Calculated properties

## tetragonal AlPd7 (I4/mmm), under biaxial strain of -1.6% in the (001) plane
MEAM (force field) results
strain energy E_s: 3.225 meV atom⁻¹
⟨σ_∥⟩ (tension positive): -2.194 GPa

## orthorhombic SnCr2Nb6 (Imm2), under biaxial strain of +1.5% in the (001) plane
DFT-r2SCAN results
volume per atom: 17.1 Å^3/atom